HSE06-D3(BJ)//r2SCAN+rVV10 run on amorphous SiO₂ with 4.1 OH/nm², reaction O-H* + O-GeH3* → (O)2GeH2* + H2 (later ligand exchange; following O-H* + Ge2H6 → O-GeH3* + GeH4; the grafted Ge is bonded to one O of the surface; GeH3 = germyl), lateral cell area of 1.45 nm² (remark: not checked against measurements; may be largely strain; one patch of a glass that a learned potential made) finished: reaction energy (to the separated products) = 0.63 eV, reaction energy (to the adsorbed products, before desorption) = 0.53 eV, desorption energy of the gaseous product = 0.10 eV
PBEsol on HSE06 geometries run on β-Si3N4 [P63/m], Ge on Si's site next to Mg on Si's site, charge -1, spin 1/2, about Cs symmetry, nucleus: Si with 4 N at 1.72 to 1.74 Å, 3.41 Å from the atom with the most spin, mean of 2 alike finished: net spin on the atom (in its Voronoi cell) = 0.001 electrons
ωB97M-V/SMD//B3LYP-D4 run on the aqueous oxidation of the Si-H bond of Si(CH3)3-H (a cluster model of hydrogen-rich SiC or SiCO) by HO2⁻, 3 further explicit waters, etchant at 1 mol/L, multistep oxidation (remark: this method missed its lab check) finished: electronic energy of the product complex relative to the separated reactants = -478.6 kJ/mol
optB88-vdW//rev-vdW-DF2 run on the reaction H2O2* → 2 OH* on Mo(110) precovered with 4.5 N(CH3)2 per nm², 1.12 nm² cell (remark: the same calculation in rev-vdW-DF2 missed its lab check on clean surfaces' barriers; the layer rearranges into a higher form than its reference, and a lower one may exist; only an estimate, as no saddle converged; the top lies below the separated reactants or products) finished: activation barrier from the adsorbed reactant = -0.11 eV, reverse activation barrier from the separately adsorbed products = 5.05 eV
ωB97M-V/C-PCM//B3LYP-D4 run on aqueous reaction of water with the SnO₂ model cluster Sn(OH)F₂-OSn(OH)₃ that breaks the Sn–O bond, hydrolysis pathway, in pure water, 3 extra water molecules treated explicitly (remark: this method missed its lab check; the change with temperature is unreliable; the metal has fewer neighbors than in many solids, so may react far more easily than its film; the metal may hold too few waters; ωB97M-V's barriers on metals are below measured ones; forms with a further bridge, which can be much lower, were left out) finished: log10 of the Eyring rate per bond in s⁻¹ (80 °C, in pure water) = 4.9, log10 of the Eyring rate per bond in s⁻¹ (160 °C, in pure water) = 6.4
r2SCAN meta-GGA run on rearranged form of bare monoclinic HfO2(001), then modified (O replaced by S: 0.9 per nm²), recoil ejection of S from the surface, kick along the outward normal to the S atom, which has 3 S-Hf bonds to the surface and is outermost, 1.06 nm² cell at 0 K finished: mean length of its S-Hf bonds to the surface (before the kick) = 2.71 Å, Bader charge of the kicked S (before the kick) = -1.22 e, mean Bader charge of the Hf bonded to it (before the kick) = 2.52 e
HSE06 on r2SCAN geometries run on amorphous mixed oxide of indium, gallium and zinc in the atomic proportions 4:2:3, O atom (bonded to 2 In and 2 Ga; 3.37 Å from the defect) at an O vacancy with one H 2.2 Å away (charge -1; as H on metal; the missing O was bonded to 2 In and 2 Ga; the metals nearest to the vacant site are In at 1.5 Å, Zn at 1.7 Å, In at 2.3 Å, Ga at 2.8 Å and Ga at 3.7 Å) (remark: such values missed their lab check; a learned potential made the glass; metals trap two of the electrons, and in HSE06 such forms are almost never as stable as charge +1) finished: quadrupole coupling C_Q of ¹⁷O = 2.80 MHz
r2SCAN meta-GGA run on amorphous In-Ga oxide (In:Ga = 1:1), O atom (bonded to 1 In and 2 Ga; to 2 In and 2 Ga without the defect; 4.00 Å from the defect) at interstitial H (charge -1; as a hydroxyl; nearest metals Ga at 2.6 Å, In at 2.7 Å, In at 2.9 Å, In at 2.9 Å and Ga at 2.9 Å) (remark: such values missed their lab check; a learned potential made the glass; metals trap two of the electrons, and in HSE06 such forms are almost never as stable as charge +1) finished: quadrupole coupling C_Q of ¹⁷O = 4.02 MHz, field-gradient asymmetry η = 0.44
PBEsol on HSE06 geometries run on 4H-SiC [P63mc], Al on Si's site next to C on Si's site, 4H polytype, charge 0, spin 1/2, on the quasi-cubic site of Si and the quasi-cubic site of Si, about C1 symmetry, nucleus: C with 3 Si at 1.85 to 1.87 Å and 1 Al at 1.96 Å, 3.26 Å from the atom with the most spin finished: isotropic ¹³C hyperfine coupling a = 5.17 MHz, axial ¹³C hyperfine coupling b (A∥ = a + 2b) = 7.75 MHz, net spin on the atom (in its Voronoi cell) = 0.073 electrons
DD-PBE0 on HSE06 geometries run on wurtzite GaN [P63mc], Cd on Ga's site next to Mg on Ga's site, charge -1, spin 1/2, about Cs symmetry, nucleus: Cd with 4 N at 2.14 to 2.25 Å, part of the defect, 2.25 Å from the atom with the most spin (remark: the isotropic part lacks core polarization) finished: isotropic ¹¹¹Cd hyperfine coupling a = 366 MHz, axial ¹¹¹Cd hyperfine coupling b (A∥ = a + 2b) = -50.4 MHz
transition-state theory with Eckart tunneling on ωB97M-V//ωB97X-D3(BJ) run on gas-phase [Ni(tmeda)Cl₂] + NH₂ ⟶ [Ni(CH₃N(CH₃)CH₂CHN(CH₃)CH₃)Cl₂] + NH₃, tmeda: tetramethylethylenediamine (remark: not checked against measurements; spin-contaminated) finished: log10 of the rate constant in cm³ molecule⁻¹ s⁻¹ (100 °C, high-pressure limit) = -28.9, log10 of the rate constant in cm³ molecule⁻¹ s⁻¹ (200 °C, high-pressure limit) = -25.8, log10 of the rate constant in cm³ molecule⁻¹ s⁻¹ (300 °C, high-pressure limit) = -23.7, log10 of the rate constant in cm³ molecule⁻¹ s⁻¹ (400 °C, high-pressure limit) = -22.2
transition-state theory on r2SCAN+rVV10 run on lone Au adatom on an octahedrally coordinated (1T) HfSe₂ monolayer (remark: this method missed its lab check on barriers; may depend on the cell and k-mesh) finished: rate per path of hopping in the easiest direction (25 °C) = 2.6e+09 s⁻¹, rate per path of hopping in the easiest direction (100 °C) = 1e+10 s⁻¹, rate per path of hopping in the easiest direction (250 °C) = 4.8e+10 s⁻¹, rate per path of hopping in the easiest direction (400 °C) = 1.1e+11 s⁻¹